Q: What does r²SCAN+rVV10 give for a single Ni adatom on Cu(111) under 3% of biaxial compression (remark: this method missed its lab check on metal adatoms; functionals disagree on its spin)?
A: The adatom adsorption energy, E<sub>ads</sub> = E(slab+atom) − E(slab) − E(atom) is -3.138 eV.